DFT results

Crystal & Space group & System & Functional & IP [eV] & experiment \\
\hline
(11-20) Zn2CdMgS4 surface & P3m1, no. 156 & t_film = 9.8 Å & revPBE & 5.95 & - \\
InTeI & - & ultrathin sheet & HSE06@PBE & 6.68 & - \\
α-PbO & - & ultrathin sheet, 1 layer thick & r2SCAN & 4.79 & - \\
MoW2S6 & Cm, no. 8 & ultrathin sheet, 1 layer thick & PBE+D3(BJ) & 5.77 & - \\
GaAl4P5 & I-4 & (100) surface, 8.6 Å film & PBEsol & 5.55 & - \\
(0001) hexagonal Gd2O3 surface & - & t_film = 17.5 Å & HSE06 & 6.95 & - \\
(110) InP surface & - & t_film = 8.3 Å & HSE06@PBE & 5.62 & ionisation energy = 5.77 eV (single crystal, (110) face, 1x1 surface) \\
PtSnSe4 & C2/m, no. 12 & ultrathin sheet, 1 layer thick & PBE & 5.54 & - \\
KMgBi & P4/nmm & (100) surface, 9.7 Å film & HSE06@PBE & 3.70 & - \\
alpha-NaS & P-62m & (10-10) surface, 17.7 Å film & HSE06@PBE & 4.44 & - \\
(010) VTaO5 surface & P21/m, no. 11 & t_film = 9.3 Å & rSCAN & 6.71 & - \\
(100) AlNaSi surface & P4/nmm, no. 129 & t_film = 4.1 Å & RPBE & 3.13 & - \\
SiS2 & P21/c, no. 14 & ultrathin sheet, 3-layer slab & PBE+D3 & 6.47 & - \\
Sn3SSe2 & P-3m1 & (10-10) surface, 10.8 Å film & LDA & 4.81 & - \\
(110) Rb4HCl3 surface & P4/mmm, no. 123 & t_film = 12.9 Å & PBEsol & 3.94 & - \\
(10-11) Zn2CaSb2 surface & P-3m1, no. 164 & t_film = 10.4 Å & r2SCAN & 4.24 & - \\